DFT results

- In-doped 4H-SiC (P6₃mc, 0.781% of C sites substituted, 3.8×10²⁰ cm⁻³), dopants: neutral and periodic, site: hexagonal, neighbors: 4 Si, lattice: undoped r2SCAN, site symmetry: 3m, SOC: off: r²SCAN (remark: not checked against measurements; another form is close in energy, and other methods may prefer it) calculated average energy of the lowest minority-spin dopant band in the gap above the VB edge 1.13 eV, calculated bottom of the lowest minority-spin impurity band in the gap, above the valence band edge 1.09 eV, calculated upper band edge of the lowest minority-channel dopant band within the bandgap, referenced to the VBM 1.15 eV, fractional occupancy of the lowest in-gap impurity band in the minority spin channel 100 %, In weight of the lowest minority-spin impurity band in the band gap 31 %, projection of the lowest minority-spin in-gap impurity band onto the atoms adjacent to In 26 %
- 3C-SiC (F-43m) containing 3.0×10²¹ cm⁻³ of substitutional In_C (6.25% of the C sublattice), periodic charge-neutral doping, pristine r2SCAN lattice constants, SOC not included: TASK on r2SCAN geometries (remark: not checked against measurements; the valence band edge is ill-defined) calculated average energy of the lowest minority-spin dopant band in the gap above the VB edge 1.30 eV, calculated bottom of the lowest minority-spin impurity band in the gap, above the valence band edge 1.08 eV, calculated upper band edge of the lowest minority-channel dopant band within the bandgap, referenced to the VBM 1.83 eV, fractional occupancy of the lowest in-gap impurity band in the minority spin channel 99 %, In weight of the lowest minority-spin impurity band in the band gap 30 %, projection of the lowest minority-spin in-gap impurity band onto the atoms adjacent to In 26 %
- 4H-SiC (P63mc) with Cd on 1.56% of the C sites (7.6×10²⁰ cm⁻³), periodic array of neutral dopants, site beside 4 Si (hexagonal), at the undoped r2SCAN lattice, site symmetry 3m, no spin-orbit coupling: HSE06 on r2SCAN geometries (remark: not checked against measurements) calculated average energy of the lowest minority-spin dopant band in the gap above the VB edge 1.92 eV, calculated bottom of the lowest minority-spin impurity band in the gap, above the valence band edge 1.83 eV, calculated upper band edge of the lowest minority-channel dopant band within the bandgap, referenced to the VBM 1.93 eV, fractional occupancy of the lowest in-gap impurity band in the minority spin channel 100 %, Cd weight of the lowest minority-spin impurity band in the band gap 28 %, projection of the lowest minority-spin in-gap impurity band onto the atoms adjacent to Cd 30 %
- hexagonal AlN (P63mc) with Te substituting for 6.25% of the N atoms (3.0×10²¹ cm⁻³), periodic charge-neutral doping, pristine r2SCAN lattice constants, SOC not included: HSE06 on r2SCAN geometries (remark: not checked against measurements; the structure may be peculiar to so small a cell) calculated average energy of the lowest minority-spin dopant band in the gap above the VB edge 0.23 eV, calculated bottom of the lowest minority-spin impurity band in the gap, above the valence band edge -0.05 eV, calculated upper band edge of the lowest minority-channel dopant band within the bandgap, referenced to the VBM 1.43 eV, fractional occupancy of the lowest in-gap impurity band in the minority spin channel 100 %, Te weight of the lowest minority-spin impurity band in the band gap 45 %, projection of the lowest minority-spin in-gap impurity band onto the atoms adjacent to Te 8 %